[r2SCAN+SOC] tetragonal LaPd4P2 (lanthanum palladium phosphide) (P42/mnm, no. 136): density of states within about 0.4 eV of the Fermi level = 0.581 states/eV per atom
[HSEsol] tetragonal LaNNiSi (P4/nmm, no. 129), N-site P, site fraction 1/8: density of states within about 0.4 eV of the Fermi level = 0.348 states/eV per atom
[EV93] tetragonal intermetallic Ag5Cu3 (P-4m2, no. 115): density of states within about 0.4 eV of the Fermi level = 0.289 states/eV per atom
[r2SCAN meta-GGA] Ti3MoNi4Si4 (Pm), neutral Ti vacancy (site 2 of 3), 24-atom cell: density of states within about 0.4 eV of the Fermi level = 0.532 states/eV per atom
[TM] tetragonal intermetallic Mg4YPt2 (P42/mnm, no. 136): density of states within about 0.4 eV of the Fermi level = 0.518 states/eV per atom
[DFT-LDA] orthorhombic intermetallic BaAg2 (Cmmm, no. 65), Ag-site Li, site fraction 1/16 (remark: doubtful): density of states within about 0.4 eV of the Fermi level = 0.415 states/eV per atom
[DFT (PBEsol)] hexagonal Ba2NiSi3 (barium nickel silicide) (P-62m, no. 189), Si-site Ge (site 1 of 2), site fraction 1/18: density of states within about 0.4 eV of the Fermi level = 0.387 states/eV per atom
[r2SCAN+rVV10] hexagonal intermetallic MgZrAl (P-62m, no. 189), Al-site Zn (next to 2 Al, 3 Mg and 6 Zr), site fraction 1/9: density of states within about 0.4 eV of the Fermi level = 0.530 states/eV per atom
[r2SCAN meta-GGA] tetragonal intermetallic CoAl2 (P4/mmm, no. 123), Al-site Zn, site fraction 1/16: density of states within about 0.4 eV of the Fermi level = 0.380 states/eV per atom
[BEEF-vdW] tetragonal intermetallic IrRh5Pt4 (P4/mmm, no. 123): density of states within about 0.4 eV of the Fermi level = 1.623 states/eV per atom
[HSE06 hybrid DFT] tetragonal Sr2Rh3AgSb4 (strontium rhodium silver antimonide) (P-4m2, no. 115), neutral vacancy on the Sr sublattice, supercell of 30 atoms: density of states within about 0.4 eV of the Fermi level = 0.451 states/eV per atom
[r2SCAN meta-GGA] orthorhombic La2Ni9Si (lanthanum nickel silicide) (Cmmm, no. 65), La-site Y, site fraction 1/6: density of states within about 0.4 eV of the Fermi level = 0.863 states/eV per atom
[mBEEF] RhCoAl2 (Fm-3m), Ru substituting for Co, 1 in 8: density of states within about 0.4 eV of the Fermi level = 0.297 states/eV per atom
[DFT (PBEsol)] orthorhombic intermetallic Fe11Co2Pt2Ni (Pmm2, no. 25), neutral vacancy on the Fe sublattice (next to 8 Fe), supercell of 32 atoms: density of states within about 0.4 eV of the Fermi level = 0.932 states/eV per atom, spin polarisation near the Fermi level = -56.45 %, net spin moment of the cell = 67.32 μB, largest spin moment on one atom = 2.860 μB
[r2SCAN+rVV10] tetragonal AlInNi2Pd2Ti2 (P-4m2, no. 115), neutral vacancy on the Pd sublattice, supercell of 32 atoms: density of states within about 0.4 eV of the Fermi level = 0.732 states/eV per atom
[r2SCAN+rVV10] Cu3Si (C2/m), neutral Si vacancy, 32-atom cell: density of states within about 0.4 eV of the Fermi level = 0.279 states/eV per atom
[r2SCAN meta-GGA] cubic intermetallic ScVFe4 (F-43m, no. 216), Sc-site W, site fraction 1/4 (remark: doubtful): density of states within about 0.4 eV of the Fermi level = 0.843 states/eV per atom, spin polarisation near the Fermi level = -22.30 %, net spin moment of the cell = 27.37 μB, largest spin moment on one atom = 2.563 μB
[r2SCAN+rVV10] tetragonal SeSi2TeZr2 (P4mm, no. 99), Si-site As, site fraction 1/8: density of states within about 0.4 eV of the Fermi level = 0.232 states/eV per atom
[HSE06 hybrid DFT] tetragonal intermetallic Mg3Pt2Au (P4/mmm, no. 123), neutral Mg on the Au site, supercell of 54 atoms: density of states within about 0.4 eV of the Fermi level = 0.210 states/eV per atom
[HSE06 hybrid DFT] orthorhombic intermetallic La2RhIn8 (Cmmm, no. 65), In-site Pb (site 1 of 3), site fraction 1/24: density of states within about 0.4 eV of the Fermi level = 0.325 states/eV per atom
[r2SCAN meta-GGA] rocksalt indium phosphide: density of states within about 0.4 eV of the Fermi level = 0.454 states/eV per atom
[DFT (PBEsol)] hexagonal intermetallic SrZn2 (P63/mmc, no. 194), Zn-site Al (6-fold site), site fraction 1/24: density of states within about 0.4 eV of the Fermi level = 0.504 states/eV per atom
[DFT (PBEsol)] tetragonal intermetallic MnNiCd6 (P4/mmm, no. 123): density of states within about 0.4 eV of the Fermi level = 0.441 states/eV per atom, spin polarisation near the Fermi level = -21.00 %, largest spin moment on one atom = 3.640 μB
[r2SCAN meta-GGA] hexagonal intermetallic UIrSn (P-62m, no. 189), neutral Ir on the U site, supercell of 27 atoms: density of states within about 0.4 eV of the Fermi level = 0.827 states/eV per atom, spin polarisation near the Fermi level = 47.19 %, net spin moment of the cell = 15.75 μB, largest spin moment on one atom = 2.065 μB
[HSE06 hybrid DFT] trigonal intermetallic Hf3Rh2PdAl3 (P31m, no. 157), neutral Rh on the Al site, supercell of 27 atoms: density of states within about 0.4 eV of the Fermi level = 0.446 states/eV per atom
[optB88-vdW] hexagonal ditungsten trinitride (P63/mmc, no. 194), N-site F (6-fold site), x_F = 16.7%: density of states within about 0.4 eV of the Fermi level = 0.484 states/eV per atom
[HSE06 hybrid DFT] cubic intermetallic HfCo4Ag (F-43m, no. 216): density of states within about 0.4 eV of the Fermi level = 0.412 states/eV per atom, spin polarisation near the Fermi level = -17.53 %, largest spin moment on one atom = 1.926 μB
[r2SCAN meta-GGA] Hf2VRh5 (Pbam), Ti substituting for Hf, 1 in 8: density of states within about 0.4 eV of the Fermi level = 0.652 states/eV per atom
[r2SCAN meta-GGA] In8P7As (Pmmm), Ru substituting for In (site 1 of 4), 1 in 16: density of states within about 0.4 eV of the Fermi level = 0.414 states/eV per atom
[TM] SnS (Amm2): density of states within about 0.4 eV of the Fermi level = 0.063 states/eV per atom
[r2SCAN meta-GGA] tetragonal BCaCo2P (I4mm, no. 107), Co-site Pd, site fraction 1/10: density of states within about 0.4 eV of the Fermi level = 0.401 states/eV per atom
[HSE06 hybrid DFT] orthorhombic intermetallic Ba3In2Sn3 (Cmcm, no. 63): density of states within about 0.4 eV of the Fermi level = 0.270 states/eV per atom, shear modulus (Hill average) = 20.20 GPa, Young's modulus (Hill average) = 49.85 GPa, Poisson's ratio (Hill average) = 0.234